Within DFT-r2SCAN, Cu₂Sr₃O₆ (I4/mmm) is found to have a density of 5.50 g/cm³, an energy above competing phases of 62 meV/atom, a cohesive energy of 4.73 eV/atom and a states at Fermi level of 0.17 per eV per atom.